First-principles data

r2SCAN run on SrCa4InAl5 (space group P-6m2) finished: electric field gradient (EFG) V_zz at strontium nuclei = -2.96 ×10²¹ V/m², η of the EFG at Sr = 0.00, Sr quadrupolar coupling constant C_Q (absolute value) = 21.8 MHz, highest pure quadrupole resonance frequency of strontium = 3.64 MHz, electric field gradient (EFG) V_zz at indium nuclei = 5.44 ×10²¹ V/m², η of the EFG at In = 0.00
r2SCAN run on F4 Mo1 O2 Rb2 (space group Ama2) finished: electric field gradient (EFG) V_zz at molybdenum nuclei = 12.3 ×10²¹ V/m², η of the EFG at Mo = 0.43, Mo quadrupolar coupling constant C_Q (absolute value) = 6.55 MHz, highest pure quadrupole resonance frequency of molybdenum = 1.90 MHz, electric field gradient (EFG) V_zz at oxygen nuclei = 5.77 ×10²¹ V/m², η of the EFG at O = 0.28
r2SCAN run on Ca1 Ge1 Rh1 Si2 (space group I4mm) finished: electric field gradient (EFG) V_zz at germanium nuclei = -8.39 ×10²¹ V/m², η of the EFG at Ge = 0.00, Ge quadrupolar coupling constant C_Q (absolute value) = 39.8 MHz, highest pure quadrupole resonance frequency of germanium = 6.63 MHz, electric field gradient (EFG) V_zz at silicon nuclei = 5.93 ×10²¹ V/m², η of the EFG at Si = 0.02
r2SCAN run on Ag5In2Sn2 (space group P-1) finished: electric field gradient (EFG) V_zz at indium nuclei = -1.72 ×10²¹ V/m², η of the EFG at In = 0.72, In quadrupolar coupling constant C_Q (absolute value) = 32.2 MHz, highest pure quadrupole resonance frequency of indium = 5.13 MHz, electric field gradient (EFG) V_zz at tin nuclei = -8.44 ×10²¹ V/m², η of the EFG at Sn = 0.12